DFT results

a slab model of the monoclinic Hf₀.₅Zr₀.₅O₂ (001) surface (P21/c, free-standing, 2 cation layers) (Hf and Zr alternating plane by plane, 2 surface O swapped for 2 F apiece on each side of a cell of area 27 Å²) was studied in one-shot HSE06 on r2SCAN+rVV10 orbitals and geometries (remark: this method missed its lab check; the k-mesh can miss a band edge), where its bulk-referenced IP of the surface with the higher vacuum energy equals 10.53 eV and its ionisation potential from the bulk valence band maximum at the lower-vacuum-level face equals 10.43 eV.

Within one-shot HSE06 on r2SCAN+rVV10 orbitals and geometries, a polar o-phase (Pca21) ZrO₂ (001) film with 6 layers of metal ions and vacuum on both sides (polar axis c, with 1 × (3 O replaced by 2 N) on each face per 27 Å² cell, faces named by its polarization as cut) (remark: not checked against measurements; the film left that phase as it relaxed, and what it became depends on the search; the k-mesh can miss a band edge) is found to have an ionization energy I at the face with positive polarization charge of 6.93 eV, an ionization energy of the negative polar surface of 6.40 eV, an EA of the positively polarized surface of 3.38 eV, an electron affinity (EA) on the face with negative polarisation charge of 2.84 eV and a calculated bandgap (counting any surface states) of 3.5 eV.

a polar o-phase (Pca21) HfO₂ (010) film with 7 layers of metal ions and vacuum on both sides (polar axis [001], no adsorbates) was studied in one-shot HSE06 on r2SCAN+rVV10 orbitals and geometries (remark: not checked against measurements; the k-mesh can miss a band edge), where its ionization potential (IP) at the face with the higher vacuum level equals 8.18 eV, its ionization energy of the surface with the lower vacuum level equals 7.97 eV, its electron affinity (EA) at the higher-vacuum-level face equals 2.68 eV, its electron affinity E_ea of the termination with the lower vacuum energy equals 2.47 eV and its calculated bandgap (counting any surface states) equals 5.5 eV.